First-principles data

crystal	space group	case	theory	result
cubic V15Pt	Pm-3m	neutral vanadium monovacancy (site 1 of 4), 32-atom supercell	rMS-RPBEl	DOS within ~0.4 eV of EF 1.228 states/eV per atom
tetragonal Ba4Sr3CaBi4	I-42m	-	HSE06	heat of formation -0.81 eV atom⁻¹